DFT results

Within HSE06, Ni2PdSn4 in P1 (remark: doubtful: it includes the strain energy of another functional's geometry) is found to have an enthalpy of mixing ΔH_mix from the C2/m end members Ni3Sn4 and Pd3Sn4 of 13.94 meV per atom.